Calculated properties

CH3OH* + O* → CH3O* + OH* on Ru(0001) predosed to 5.9 O per nm² (surface cell area 1.02 nm²) was studied in rev-vdW-DF2, where its O-H bond length in the transition state (breaking bond) equals 1.29 Å, its H-O bond length in the transition state (forming bond) equals 1.16 Å, its transition-state imaginary-mode wavenumber with immobile slab atoms, sign dropped equals 707 cm⁻¹, its total net Bader charge of the adsorbed species in the TS geometry equals -0.80 e and its ΔE_ZPE‡ for the forward reaction equals -0.14 eV.
Within rev-vdW-DF2, the reaction H2O* → OH* + H* on Mo(321) precovered with 1.2 C6H6 per nm² (1.67 nm² cell) is found to have an O-H bond length in the transition state (breaking bond) of 1.26 Å, a transition-state imaginary-mode wavenumber with immobile slab atoms, sign dropped of 1382 cm⁻¹, a total net Bader charge of the adsorbed species in the TS geometry of -0.43 e and a ΔE_ZPE‡ for the forward reaction of -0.20 eV.